| Formula | Space group | Theory | Remark | Result | experiment |
|---|---|---|---|---|---|
| monoclinic Ge2 Hf1 O8 Sn1 | No. 10 | MACE-MPA-0 (machine-learned potential) | - | G_VRH 104.0 GPa; VRH Young's modulus 264.6 GPa; highest phonon frequency at q = 0 for the cell used in the calculation 749.4 cm⁻¹; alloy formation enthalpy from the P2/m parent compounds HfSn₃O₈ and HfGe₃O₈ 24.49 meV per atom | - |
| triclinic Br3 Cl1 Cs2 Ge2 I2 | No. 1 | PET-OMat-S+D3(BJ) (machine-learned potential) | - | G_VRH 7.66 GPa; VRH Young's modulus 19.19 GPa; highest phonon frequency at q = 0 for the cell used in the calculation 245.2 cm⁻¹; alloy formation enthalpy from the Cm parent compounds Cs₂Ge₂Cl₃Br₃ and Cs₂Ge₂I₃Br₃ 2.907 meV per atom | - |
| monoclinic Hf1 N8 Pb2 Si3 | No. 5 | PET-MAD-S 1.6 (machine-learned potential) | - | G_VRH 72.12 GPa; VRH Young's modulus 186.3 GPa; highest phonon frequency at q = 0 for the cell used in the calculation 933.4 cm⁻¹; Poisson's ratio (Hill) 0.292; longitudinal sound velocity vl (polycrystalline) 5.755 km/s; transverse wave speed cT in a polycrystalline solid 3.121 km/s | - |
| In5AlSb6 | Cm | PBE | - | G_VRH 20.61 GPa; VRH Young's modulus 52.48 GPa; Poisson's ratio (Hill) 0.273; empirical-model Hv 3.113 GPa | - |
| MgZnSi2O6 | R3 | MACE-MPA-0 (machine-learned potential) | - | G_VRH 89.52 GPa; VRH Young's modulus 230.1 GPa; C11 392.2 GPa; C12 142.0 GPa; C13 71.87 GPa; C33 288.1 GPa | - |
| rhombohedral C2 Si1 Zr1 | No. 160 | PET-MAD-S 1.6 (machine-learned potential) | doubtful: the cell is unstable against strain in DFT | G_VRH 61.26 GPa; VRH Young's modulus 162.6 GPa; C11 272.6 GPa; C12 75.04 GPa; C13 97.10 GPa; C33 341.5 GPa | - |
| rhombohedral Ge1 Si1 Sn2 | No. 160 | PBE+D3 | doubtful | G_VRH 33.15 GPa; VRH Young's modulus 81.17 GPa; C11 98.43 GPa; C12 27.72 GPa; C13 21.09 GPa; C33 104.8 GPa | - |
| monoclinic Mo1 S3 Se3 W2 | No. 8 | MACE-MPA-0+D3(BJ) (machine-learned potential) | - | G_VRH 43.96 GPa; VRH Young's modulus 108.0 GPa; Poisson's ratio (Hill) 0.228 | - |
| monoclinic Al1 Ga2 In1 O6 | No. 8 | SevenNet-0 (machine-learned potential) | - | G_VRH 57.26 GPa; VRH Young's modulus 151.8 GPa; highest phonon frequency at q = 0 for the cell used in the calculation 696.6 cm⁻¹; Poisson's ratio (Hill) 0.326; longitudinal sound velocity vl (polycrystalline) 6.367 km/s; transverse wave speed cT in a polycrystalline solid 3.238 km/s | - |
| rhombohedral As2 Mn1 Ni1 O6 | No. 160 | PBEsol | - | G_VRH 48.59 GPa; VRH Young's modulus 126.4 GPa; C11 206.6 GPa; C12 97.08 GPa; C13 59.14 GPa; C33 138.7 GPa | - |
| rock-salt NaBr | Fm-3m | PET-OMat-S (machine-learned potential) | - | G_VRH 11.60 GPa; VRH Young's modulus 29.36 GPa; C11 39.75 GPa; C12 11.40 GPa; C44 10.15 GPa; Poisson's ratio (Hill) 0.265 | shear modulus 11.4 GPa, Young's modulus 28 GPa (cubic, 293 K, polycrystalline average calculated from single-crystal elastic data), C11 38.7 GPa (rock-salt, single crystal, 293 K), C12 9.7 GPa (rock-salt, single crystal, 293 K), C44 9.98 GPa (cubic, single crystal, 300 K), Poisson's ratio 0.25 (polycrystal, 298 K) |
| In4AlGaP4As2 | C222 | GFN1-xTB (tight binding) | - | G_VRH 22.69 GPa; VRH Young's modulus 61.06 GPa; highest phonon frequency at q = 0 for the cell used in the calculation 365.4 cm⁻¹; alloy formation enthalpy from the I4̄m2 parent compounds In₂GaP₂As and In₂AlP₂As -8.093 meV per atom | - |